DFT results

At the PBE level, CoPt2Ni (Pmmm) shows a Voigt-Reuss-Hill Poisson ratio ν_VRH of 0.297, a longitudinal wave speed cL in a polycrystal of 4.782 km s⁻¹, a shear sound speed (polycrystalline) of 2.570 km s⁻¹ and a Debye temperature (elastic) of 359.4 K.